Simulation summary

ordered GaSb₀.₅As₀.₅ (I4̄2d, #122), As_{Ga} center by HSE06 -> ε(+2/+1) − E_v 0.23 eV, E_c − ε(+2/+1) 0.83 eV, ε(+1/0) − E_v 0.58 eV, E_c − ε(+1/0) 0.49 eV
BaMg3(CO3)4 (R32), Nd on Ba's site by r2SCAN with HSE06 band edges (remark: further charges may be stable; 4f levels left out) -> ε(+1/-1) − E_v 5.09 eV, E_c − ε(+1/-1) 1.72 eV, ε(-1/-2) − E_v 5.89 eV, E_c − ε(-1/-2) 0.92 eV, ε(-2/-3) − E_v 6.25 eV, E_c − ε(-2/-3) 0.56 eV
MgCuAs (P4/nmm, #129), Hᵢ center by HSE06 -> ε(0/-1) − E_v 0.00 eV, E_c − ε(0/-1) 0.23 eV
BaMgO₂ (Cmcm, #63), Cr_{Mg} center by r2SCAN with HSE06 band edges -> ε(+4/+3) − E_v 0.22 eV
SrMg3TiN4 (I41/a), O on N's site, site 16f at 0.08 0.08 0.94 by r2SCAN with HSE06 band edges (remark: further charges may be stable) -> ε(+1/0) − E_v 2.94 eV
SiAs₄Se₈ (F4̄3m, #216), P_{Si} center by DD-RSH-CAM -> ε(+1/-1) − E_v 0.70 eV, E_c − ε(+1/-1) 0.30 eV
CuScHfSe₄ (Imma, #74), Cu_{Sc} center by HSE06 (remark: further charges may be stable) -> ε(-1/-2) − E_v 0.51 eV, E_c − ε(-1/-2) 0.08 eV
rhombohedral lanthanum aluminium oxide, V_{Al} center by HSE06 (remark: the host may rearrange around v_Al(+1)) -> ε(+1/0) − E_v 0.71 eV, E_c − ε(+1/0) 4.75 eV
Ba₅SrO₆ (C2/m, #12), Baᵢ center by r2SCAN with HSE06 band edges (remark: further charges may be stable) -> ε(+2/+1) − E_v 3.47 eV, E_c − ε(+2/+1) 0.01 eV
marcasite FeS2 (Pnnm), F on S's site by HSE06 -> ε(+1/0) − E_v 0.38 eV, E_c − ε(+1/0) 1.85 eV, ε(0/-1) − E_v 1.44 eV, E_c − ε(0/-1) 0.80 eV
barium hydride nitride (Ba₂NH) (R3̄m, #166), Baᵢ center by r2SCAN with HSE06 band edges -> ε(+2/+1) − E_v 1.46 eV, E_c − ε(+2/+1) 0.53 eV, ε(+1/0) − E_v 1.65 eV, E_c − ε(+1/0) 0.33 eV
zinc-blende Ge₀.₅Si₀.₅ (F4̄3m, #216), Ir_{Ge} center by r2SCAN with HSE06 band edges -> ε(0/-1) − E_v 0.75 eV, E_c − ε(0/-1) 0.34 eV